Crystal & Case & Method & Remark & QTAIM charge of the Mg atom [e] & Q$_{Bader}$(ligands, total) [e] & Outward displacement Δz of the magnesium atom [angstrom] & Minimum Mg-surface bond length [angstrom] & Number of remaining Mg–surface bonds \\
\hline
MgCl2(10-14) & top Mg atom (originally bonded to 5 Cl) carrying 1 OH (the surface has 1 Cl fewer), 1.56 nm² cell & r2SCAN+rVV10 & - & 1.74 & -0.88 & -0.27 & 2.40 & 4 \\
clean MgO(100) surface & top Mg atom (originally bonded to 5 O) carrying 2 HCOO (the surface has 2 H on its O atoms), 1.41 nm^2 surface supercell & r2SCAN+rVV10 & a state may be metastable & 1.76 & -1.78 & 1.02 & 1.97 & 2 \\